First-principles data

Compound	Space group	Case	Method	Remark	Result
rhombohedral TlCoF6	No. 148	Zn_{Co} center, 1 of 4 replaced	DFT-r2SCAN	-	cell spin magnetic moment 13 μ_B; largest on-site spin moment 3.294 μ_B
trigonal LiSrCrF6	No. 149	H_{i}^{0} center, 27 atoms per supercell	SCAN+rVV10	-	cell spin magnetic moment 10 μ_B; largest on-site spin moment 3.679 μ_B
Zn2SnSe4	I-42m	Sb substituting for Sn, 1 in 5	DFT-PBEsol	-	cell spin magnetic moment 0.926 μ_B; largest on-site spin moment 0.111 μ_B
rhombohedral CuRhF6	No. 148	H_{i}^{0} center, 32 atoms per supercell	AM05	-	cell spin magnetic moment 7 μ_B; largest on-site spin moment 0.664 μ_B
hexagonal Mg6CoSn2	No. 189	Sn_{Mg}^{0} center (13-fold site), 27 atoms per supercell	DFT-PBEsol	doubtful	cell spin magnetic moment 1.668 μ_B
tetragonal silver gallium sulfide	-	Te_{Ag} center, x_Te = 10%	DFT (LDA)	-	cell spin magnetic moment 1 μ_B; largest on-site spin moment 0.275 μ_B
tetragonal CoNi2CuAl4	No. 99	V_{Cu}^{0} center, 32 atoms per supercell	HLE17	doubtful	cell spin magnetic moment 2.612 μ_B
Ni2Mo3O8	P63mc	H substituting for O (next to 2 Mo and 2 Ni), 1 in 16	DFT-r2SCAN	-	cell spin magnetic moment 7 μ_B
orthorhombic Cu2SiS3	No. 36	Cd_{Cu} center, 1 of 12 replaced	DFT-r2SCAN	-	cell spin magnetic moment 1 μ_B; largest on-site spin moment 0.205 μ_B
Li3SbNi2O6	C2/m	neutral Ni vacancy, 36-atom cell	TASK	-	cell spin magnetic moment 7.987 μ_B; largest on-site spin moment 1.634 μ_B
trigonal Ga6SbAs5	No. 157	V_{As}^{0} center (site 1 of 2), 36 atoms per supercell	PBEsol0	-	cell spin magnetic moment 1 μ_B; largest on-site spin moment 0.049 μ_B
tetragonal K2AlH5	No. 123	V_{H}^{0} center (1-fold site), 32 atoms per supercell	DFT-r2SCAN	-	cell spin magnetic moment 1 μ_B; largest on-site spin moment 0.036 μ_B